Computed values

rocksalt-structured GaN with 25% of its cation sites taken by Mg and 25% by Ge, cell and ions relaxed to zero stress, single Ga24Mg12Ge12N48 SQS cell by r²SCAN+rVV10 -> effective CN of Ga 5.8, mean bond length of gallium atoms 2.102 angstrom, effective CN of Ge 5.8, mean bond length of germanium atoms 2.028 angstrom, effective CN of Mg 5.9, mean bond length of magnesium atoms 2.180 angstrom
wz-GaN:Ca,Sn with 4.17% Ca and 4.17% Sn as percentages of all cation sites, cell and ions relaxed to zero stress, single Ga44Ca2Sn2N48 SQS cell by r²SCAN+rVV10 -> effective CN of Ga 4.0, mean bond length of gallium atoms 1.949 angstrom, effective CN of Ca 4.0, mean bond length of calcium atoms 2.238 angstrom, effective CN of Sn 4.0, mean bond length of tin atoms 2.050 angstrom
zinc and germanium co-doped zinc blende GaN, 4.17 at.% Zn and 4.17 at.% Ge on the cation sublattice, cell and ions relaxed to zero stress, single Ga44Zn2Ge2N48 SQS cell by r²SCAN+rVV10 -> effective CN of Ga 4.0, mean bond length of gallium atoms 1.943 angstrom, effective CN of Ge 4.0, mean bond length of germanium atoms 1.877 angstrom, effective CN of Zn 4.0, mean bond length of zinc atoms 2.010 angstrom
polar Pca2₁ phase of Hf0.5Zr0.5O2 with 12.5 cat.% Ga and compensating vacancies on 3.12% of O sites, polar-phase (111) in-plane lattice, ε∥ = +2%, this phase in its lowest-energy epitaxial orientation, single quasirandom Hf14Zr14Ga4O62 supercell by r²SCAN+rVV10 (remark: the best-oriented polar phase is strongly distorted) -> effective CN of Ga 5.0, mean bond length of gallium atoms 1.957 angstrom, effective CN of Hf 6.2, mean bond length of hafnium atoms 2.118 angstrom, effective CN of Zr 6.3, mean bond length of zirconium atoms 2.135 angstrom
polar Pca2₁ phase of ZrO2 with 12.5 cat.% Ga and compensating vacancies on 3.12% of O sites, polar-phase (111) in-plane lattice, ε∥ = 0%, this phase in its lowest-energy epitaxial orientation, single quasirandom Zr28Ga4O62 supercell by r²SCAN+rVV10 (remark: the best-oriented polar phase is strongly distorted) -> effective CN of Ga 5.1, mean bond length of gallium atoms 1.957 angstrom, effective CN of Zr 6.3, mean bond length of zirconium atoms 2.130 angstrom, effective CN of O 3.2, mean bond length of oxygen atoms 2.106 angstrom
layered hexagonal phase of GaN with an indium cation fraction of 8.33%, constrained to stay flat, film constrained in plane to the (0001) net of the wurtzite phase, equibiaxial strain +3%, alloy modeled by one Ga44In4N48 SQS by r²SCAN+rVV10 -> effective CN of Ga 3.3, mean bond length of gallium atoms 1.910 angstrom, effective CN of In 4.1, mean bond length of indium atoms 2.121 angstrom, effective CN of N 3.2, mean bond length of nitrogen atoms 1.919 angstrom
layered hexagonal (held flat) GaN with Cr on 4.17% of the cation sites, stress-free, one quasi-random Ga46Cr2N48 cell by r²SCAN+rVV10 -> effective CN of Ga 3.6, mean bond length of gallium atoms 1.941 angstrom, effective CN of Cr 4.7, mean bond length of chromium atoms 2.026 angstrom, effective CN of N 3.6, mean bond length of nitrogen atoms 1.944 angstrom
layered hexagonal (held flat) GaN with Mg on 8.33% of the cation sites and Ti on 8.33% of the cation sites, clamped to the wurtzite phase's (0001) plane at +2% biaxial strain, one quasi-random Ga40Mg4Ti4N48 cell by r²SCAN+rVV10 -> effective CN of Ga 3.3, mean bond length of gallium atoms 1.901 angstrom, effective CN of Mg 3.7, mean bond length of magnesium atoms 2.015 angstrom, effective CN of Ti 3.9, mean bond length of titanium atoms 1.932 angstrom
layered hexagonal (held flat) GaN with Mg on 8.33% of the cation sites and Zr on 8.33% of the cation sites, clamped to the wurtzite phase's (0001) plane at -2% biaxial strain, one quasi-random Ga40Mg4Zr4N48 cell by r²SCAN+rVV10 -> effective CN of Ga 3.1, mean bond length of gallium atoms 1.828 angstrom, effective CN of Mg 3.4, mean bond length of magnesium atoms 1.958 angstrom, effective CN of Zr 3.8, mean bond length of zirconium atoms 2.008 angstrom
planar-constrained hexagonal h-GaN with 25% of the cations replaced by Be and 25% by Zr, cell and ions relaxed to zero stress, single Ga24Be12Zr12N48 SQS cell by r²SCAN+rVV10 -> effective CN of Ga 3.6, mean bond length of gallium atoms 1.949 angstrom, effective CN of Be 3.0, mean bond length of beryllium atoms 1.732 angstrom, effective CN of Zr 4.3, mean bond length of zirconium atoms 2.095 angstrom